When Si on In's site next to a vacancy of Ga in CuAu-I ordered InGaAs2 (P-4m2) (In and Ga in alternate (001) planes (the real alloy is mostly random), charge -2) is calculated with r2SCAN (remark: such values missed their lab check, which had only other elements; one k-point can split like atoms by about 0.3 eV), the ΔEB(In 3d) w.r.t. perfect bulk (initial-state approx., 1 atom, 3.4 Å from defect center) is -0.39 eV, the ΔEB(Ga 2p) w.r.t. perfect bulk (initial-state approx., 1 atom, 3.4 Å from defect center) is -0.41 eV, the ΔEB(In 3d) w.r.t. perfect bulk (initial-state approx., 1 atom, 3.5 Å from defect center) is -0.44 eV, the ΔEB(Ga 2p) w.r.t. perfect bulk (initial-state approx., 1 atom, 3.5 Å from defect center) is -0.45 eV, the initial-state In 3d core-level shift (CLS) in binding energy vs. pristine bulk, mean over 2 atoms 4.6 Å from the defect centre is -0.54 eV and the initial-state In 3d core-level shift (CLS) in binding energy vs. pristine bulk, mean over 2 atoms 5.4 Å from the defect centre is -0.56 eV.